| Crystal | Symmetry | Case | Functional | Result |
|---|---|---|---|---|
| LaZn3P3 | No. 194 | (10-10) slab | r2SCAN+rVV10 | surface formation energy 0.81 J m⁻² |
| Ca2BiSbO6 | No. 14 | - | r²SCAN | ΔEf -2.25 eV/atom |